Simulation summary

| Formula | Symmetry | Method | Result |
|---|---|---|---|
| trigonal RbFeMo2O8 | P-3, #147 | r2SCAN+U | shear modulus of elasticity 18.2 GPa; modulus of elasticity 38.8 GPa; ν 0.06; D_calc 3.72 g/cc; bulk modulus −V(∂P/∂V) 14.5 GPa; universal anisotropy index A^U 1.9 |
| trigonal RbTa3O6(SeO3)2 | P-3m1, #164 | r2SCAN meta-GGA | average electron effective mass 1.20 m_e |
| tetragonal CaMg2Au4 | I4/mmm, #139 | r2SCAN meta-GGA | V/N 20 Å³ per atom |
| monoclinic Ti3Ni2Rh | P2/m, #10 | r2SCAN meta-GGA | shortest Ti–Ni distance 2.53 Å; shortest Ti–Rh distance 2.65 Å |
| hexagonal Sc4SnC2Se | P-6m2, #187 | r2SCAN meta-GGA | shortest Sc–C distance 2.31 Å; shortest Sc–Se distance 2.73 Å; shortest Sc–Sn distance 3.18 Å |
| Rb2KScBr6 | P21/c | r2SCAN+rVV10 | mean Bader effective charge QB of Rb 0.86 e; mean Bader effective charge QB of K 0.83 e; mean Bader effective charge QB of Sc 1.94 e; mean Bader effective charge QB of Br -0.75 e |
| YFeBC | P4/nmm | r2SCAN meta-GGA | abs. cross section per particle volume (small sphere in water, 400–700 nm) 17 μm²/μm³; abs. cross section per particle volume (small sphere in water, 700–1350 nm) 8.7 μm²/μm³ |
| hexagonal EuAuSb | P6_3/mmc, #194 | r2SCAN+rVV10 | magnitude of CQ(Sb) 316 MHz; highest NQR transition frequency for Sb 94.8 MHz |
| monoclinic BaFeCr2O8 | C2/m, #12 | r2SCAN+U shifted to the HSE06 gap | calculated energy difference ΔE (absorption onset minus band gap) 0.20 eV; absorption threshold for vertical transitions at α = 10 μm⁻¹ 1.37 eV; direct optical absorption coefficient α at λ = 589 nm 0.00 per μm; ideal solar cell efficiency η (thickness L = 0.5 μm, direct absorption) 19.6 % |
| Mg4RhPd2 | Cmmm | r2SCAN meta-GGA | ħω_p 4.71 eV; rms band velocity at the Fermi level 6.47 ×10⁵ m/s; λ × ρ0 15.5 ×10⁻¹⁶ Ω m²; lowest plasma frequency ωp 4.57 eV; max. plasma freq. 4.81 eV; electrical resistivity times electron mean free path (ρ·λ) for transport along the best axis 15.1 ×10⁻¹⁶ Ω m² |
| orthorhombic LiSrAs | Pnma, #62 | r2SCAN meta-GGA | energy separation between the two highest valence bands 0.03 eV |
| monoclinic NaBiGeS3 | P2_1/m, #11 | r2SCAN+rVV10 | formation enthalpy -0.6 eV atom⁻¹ |
| triclinic C36H26N8 | P-1, #2 | r2SCAN+rVV10 | distance to the convex hull 199 meV per atom; atomisation energy per atom 5.36 eV atom⁻¹; D_calc 1.44 g/cc |
| monoclinic Mn2Au3 | C2/m, #12 | r2SCAN meta-GGA | formation enthalpy -0.3 eV atom⁻¹ |
| monoclinic K6GaAs3 | P2_1/m, #11 | r2SCAN+rVV10 | average electron effective mass 0.23 m_e |
| tetragonal La2MgRh4Ge3 | P-4m2, #115 | r2SCAN meta-GGA | V/N 19 Å³ per atom |
| Sr3Ge2As4 | C2/c | r2SCAN+rVV10 | calculated smallest direct gap 0.90 eV |
| orthorhombic La6GeN4 | Cmcm, #63 | HSE06 hybrid DFT | magnitude of the largest La magnetic moment within atomic spheres 0.10 μ_B |
| orthorhombic Zr2O | Pnnm, #58 | r2SCAN meta-GGA | ε2 at 3 eV excluding the intraband (Drude) term 13; ε2 at 5 eV excluding the intraband (Drude) term 8.9 |
| triclinic Pd4Cu7Ag | P-1, #2 | r2SCAN meta-GGA | per-atom electron population of the occupied Pd(4d) states 9.5; centroid of the occupied Pd 4d PDOS (EF = 0) -2.73 eV; per-atom electron population of the occupied Cu(3d) states 9.8; centroid of the occupied Cu 3d PDOS (EF = 0) -2.45 eV; per-atom electron population of the occupied Ag(4d) states 9.8; centroid of the occupied Ag 4d PDOS (EF = 0) -5.06 eV |
| VCr5Ge2 | P-4m2 | r2SCAN meta-GGA | ε2 at 3 eV excluding the intraband (Drude) term 21; ε2 at 5 eV excluding the intraband (Drude) term 8.8 |
| monoclinic Tl3InU2Se6 | C2/m, #12 | r2SCAN+rVV10 | mean Bader effective charge QB of Tl 0.54 e; mean Bader effective charge QB of In 1.07 e; mean Bader effective charge QB of U 1.84 e; mean Bader effective charge QB of Se -1.07 e |
| cubic Cs2NaAmBr6 | Fm-3m, #225 | r2SCAN+rVV10 | magnitude of CQ(Na) 0.030 MHz; highest NQR transition frequency for Na 0.015 MHz; electric field gradient Vzz at Br 7.09 ×10²¹ V/m²; electric field gradient asymmetry η at the bromine nucleus 0.20; magnitude of CQ(Br) 52.9 MHz; highest NQR transition frequency for Br 26.6 MHz |
| cubic CoRh2O4 | Fd-3m, #227 | r2SCAN+U | bulk/shear modulus ratio 3.27; longitudinal sound velocity vL 6.34 km s⁻¹; shear sound velocity 2.95 km s⁻¹; average acoustic velocity 3.33 km s⁻¹; Debye temperature TD 444 K; glass limit of κ_lat 1.4 W/(m K) |